DFT results

We ran r²SCAN+U on CoV2O6 (cobalt(II) metavanadate) (P21/c, no. 14) and found that its conduction-band effective mass is 6.70 m_0.
When Br6KNaPb2 (R3, no. 146) is calculated with r²SCAN+rVV10, the conduction-band effective mass is 0.87 m_0.
When BiI5O15Rb2 (Aem2, no. 39) is calculated with r2SCAN, the conduction-band effective mass is 2.00 m_0.
When Li4Bi2O5 (P-1) is calculated with r2SCAN, the conduction-band effective mass is 1.50 m_0.
When Bi6MnTe10 (R-3m) is calculated with r²SCAN+rVV10, the conduction-band effective mass is 0.26 m_0.
We ran r²SCAN+rVV10 on defect stannite cadmium indium telluride and found that its conduction-band effective mass is 0.14 m_0. Experimentally, CdIn2Te4 (I-4) has an electron mass of 0.15 m_e (approximate, thermoelectric power).
When Y2ZrO5 (Pnma) is calculated with r2SCAN, the conduction-band effective mass is 0.79 m_0.
We ran r²SCAN+rVV10 on C4H10CaN2O10 (C2/c) and found that its conduction-band effective mass is 7.20 m_0.